Computed values

* Er2C3O9 [I213, No. 199]: r²SCAN shifted to the HSE06 gap (remark: 4f levels left out) static index of refraction (electronic only) 1.63, high-frequency relative permittivity 2.65, refractive index at a wavelength of 589 nm 1.64, Abbe number (νd) 62, optical absorption edge at 1 μm⁻¹ (direct transitions only) 7.93 eV, computed optical absorption onset relative to Eg 0.09 eV
* Li3BP2O8 [P-1, No. 2]: r2SCAN hole mass 10° off the (010) normal 6.5 mₑ, hole effective mass at 13° from [101] 7.4 mₑ, hole effective mass at 14° from [10−1] 20 mₑ
* ordered Mg0.5Cd0.5Te [R3m, No. 160]: r²SCAN+rVV10 elastic constant C11 62.4 GPa, elastic constant C12 31.9 GPa, elastic constant C13 27.7 GPa, elastic constant C33 64.6 GPa, elastic constant C44 11.5 GPa, elastic constant C14 -5.2 GPa
* intermetallic ScIrIn2 [Cmcm, No. 63]: r2SCAN real part of the relative permittivity at 633 nm 6.3, ε″(633 nm) 22
* intermetallic Mg5Pt2Ga5 [C2/m, No. 12]: r2SCAN V/N 18.1 Å³/atom
* Fe3Pt12Cu [P4/mmm]: r2SCAN shortest Fe–Pt bond length 2.69 Å, shortest Pt–Pt bond length 2.74 Å, shortest Pt–Cu bond length 2.75 Å
* CdSe (cadmium selenide) [Pm-3n, No. 223]: HSE06 computed direct band gap 1.66 eV, computed band gap with SOC 1.58 eV; vs experimental value: CdSe (hexagonal (α)): band gap 1.7 eV (direct); CdSe (wurtzite, P63mc): band gap 1.75 eV (300 K)
* intermetallic Pd2Pt3 [I4/mmm, No. 139]: r2SCAN shortest Pd–Pd bond length 2.77 Å, shortest Pt–Pt bond length 2.77 Å
* Ag2NCl3 [C2/m, No. 12]: r²SCAN+rVV10 computed direct band gap 0.32 eV
* barium bismuth magnesium fluoride (BaBiMgF7) [P21/c, No. 14]: r2SCAN elastic constant C11 65.5 GPa, elastic constant C12 48.8 GPa, elastic constant C13 30.1 GPa, elastic constant C22 93.5 GPa, elastic constant C23 31.1 GPa, elastic constant C33 89.0 GPa
* TlScSiS4 [P21/m]: HSE06 computed E_gap 2.94 eV
* chromium manganese germanide (CrMn3Ge) [Cm, No. 8]: r2SCAN density of states at the Fermi energy 0.66 per eV per atom
* intermetallic Pt12CuSn3 [P4/mmm, No. 123]: r2SCAN mean atoms-in-molecules (AIM) charge on Pt -0.35 e, mean atoms-in-molecules (AIM) charge on Cu 0.48 e, mean atoms-in-molecules (AIM) charge on Sn 1.25 e
* C2H8Cl2CoN4S2 [Cc, No. 9]: r²SCAN+rVV10 energy above hull (E_hull) 115 meV atom⁻¹, cohesion energy 3.94 eV per atom, density 1.96 g/cm³
* scandium rhodium silicide (Sc5Rh4Si10) [P4/mbm, No. 127]: r2SCAN shortest Si–Si bond length 2.30 Å, shortest Rh–Si bond length 2.33 Å, shortest Sc–Si bond length 2.77 Å
* FeTa4S8 [P63/mmc]: r2SCAN d(log moment)/d(log volume) 0.31, bulk modulus under hydrostatic loading 72.6 GPa